formula	symmetry	case	method	remark	result
NiCeB4	I4/mmm	neutral Ce vacancy defect (21-fold site), 24-atom simulation cell	r2SCAN+rVV10	-	density of electronic states g(E) within roughly 0.4 eV on either side of the Fermi level 0.906 states/eV per atom
Ni2AuAgSn4	C2/m	-	optB88-vdW	-	density of electronic states g(E) within roughly 0.4 eV on either side of the Fermi level 0.465 states/eV per atom
NiCuGa4	Fmmm	Au substituting for Ni, 1 in 4	MS2	-	density of electronic states g(E) within roughly 0.4 eV on either side of the Fermi level 0.400 states/eV per atom
SnMn3Ge2	P6/mmm	Pb-on-Sn substitution, substitution level 1/6	r2SCAN meta-GGA	-	density of electronic states g(E) within roughly 0.4 eV on either side of the Fermi level 0.474 states/eV per atom; spin polarization near the Fermi level -15.96 %; net μ_spin per cell 40.24 μB; maximum spin magnetic moment on a single atom 2.563 μB
Sc4YMg	P4/mmm	La-on-Y substitution, substitution level 1/4	r2SCAN meta-GGA	-	density of electronic states g(E) within roughly 0.4 eV on either side of the Fermi level 1.488 states/eV per atom
GaFe8Sc3	Cm	Os-on-Fe substitution (site 1 of 4), substitution level 1/24	HSE06 hybrid DFT	-	density of electronic states g(E) within roughly 0.4 eV on either side of the Fermi level 0.441 states/eV per atom; spin polarization near the Fermi level -33.22 %; net μ_spin per cell 52.63 μB; maximum spin magnetic moment on a single atom 2.973 μB
CuPt7	Fm-3m	Pb-on-Pt substitution (next to 2 Cu and 10 Pt), x_Pb = 1.79%	r2SCAN meta-GGA	-	density of electronic states g(E) within roughly 0.4 eV on either side of the Fermi level 1.067 states/eV per atom
Cr3Si-type Nb3Si	-	Sn-on-Nb substitution, substitution level 1/24	r2SCAN+D3(BJ)-ATM	-	density of electronic states g(E) within roughly 0.4 eV on either side of the Fermi level 0.781 states/eV per atom
Sn3YLa4	I4/mcm	-	r2SCAN meta-GGA	-	density of electronic states g(E) within roughly 0.4 eV on either side of the Fermi level 1.001 states/eV per atom
RuPb8	P-62m	-	r2SCAN meta-GGA	-	density of electronic states g(E) within roughly 0.4 eV on either side of the Fermi level 0.519 states/eV per atom; G_Hill 8.99 GPa; VRH Young's modulus 25.28 GPa; elastic constant C11 51.52 GPa; elastic constant C12 38.12 GPa; elastic constant C13 41.15 GPa
CuPd3Se6	R3	Ni-on-Pd substitution (site 1 of 3), substitution level 1/12	BEEF-vdW	-	density of electronic states g(E) within roughly 0.4 eV on either side of the Fermi level 0.508 states/eV per atom
In2AgNiPd	P3m1	Zn-on-Pd substitution (next to 6 Ag, 2 In and 3 Ni), substitution level 1/6	BEEF-vdW	-	density of electronic states g(E) within roughly 0.4 eV on either side of the Fermi level 0.470 states/eV per atom
Al4CuMo	I4/mmm	-	HISS	-	density of electronic states g(E) within roughly 0.4 eV on either side of the Fermi level 0.134 states/eV per atom
Re2Lu	P63/mmc	-	r2SCAN meta-GGA	-	density of electronic states g(E) within roughly 0.4 eV on either side of the Fermi level 0.650 states/eV per atom
Al4ScY3	P4/mmm	Zn-on-Al substitution (8-fold site), substitution level 1/16	DFT (PBEsol)	-	density of electronic states g(E) within roughly 0.4 eV on either side of the Fermi level 0.481 states/eV per atom
Zn6Mg6Ca	P6/mmm	-	TM	-	density of electronic states g(E) within roughly 0.4 eV on either side of the Fermi level 0.308 states/eV per atom
cubic PdSe2	-	Mg-on-Pd substitution, substitution level 1/8	r2SCAN meta-GGA	-	density of electronic states g(E) within roughly 0.4 eV on either side of the Fermi level 0.527 states/eV per atom
SnNi2Pd	P4/mmm	-	optPBE-vdW	doubtful: the average over energy may be far from the value at the Fermi level itself, and can even change the other way	density of electronic states g(E) within roughly 0.4 eV on either side of the Fermi level 0.765 states/eV per atom
RuThSi3	I4mm	neutral H interstitial, 25-atom simulation cell	HSEsol	-	density of electronic states g(E) within roughly 0.4 eV on either side of the Fermi level 0.278 states/eV per atom
CuIr3	P4/mmm	Rh-on-Ir substitution (next to 12 Ir), x_Rh = 16.7%	SOGGA	-	density of electronic states g(E) within roughly 0.4 eV on either side of the Fermi level 0.891 states/eV per atom
ordered ScTe0.5Se0.5	P-6m2	neutral Te vacancy defect, 36-atom simulation cell	DFT (PBEsol)	-	density of electronic states g(E) within roughly 0.4 eV on either side of the Fermi level 0.782 states/eV per atom
Ta3V3RhNi	R3	-	HSE06 hybrid DFT	-	density of electronic states g(E) within roughly 0.4 eV on either side of the Fermi level 0.677 states/eV per atom; G_Hill 103.3 GPa; VRH Young's modulus 268.7 GPa; highest Gamma-point phonon wavenumber of the calculated cell 349.8 cm^-1; isotropic Poisson ratio (VRH) 0.301; longitudinal wave velocity of the polycrystalline aggregate 5.481 km s⁻¹
Au3NiLa2Ge4	P-4m2	-	r2SCAN meta-GGA	-	density of electronic states g(E) within roughly 0.4 eV on either side of the Fermi level 0.453 states/eV per atom
CuAgBa2	P-1	neutral Ag vacancy defect, 32-atom simulation cell	r2SCAN+SOC	-	density of electronic states g(E) within roughly 0.4 eV on either side of the Fermi level 0.751 states/eV per atom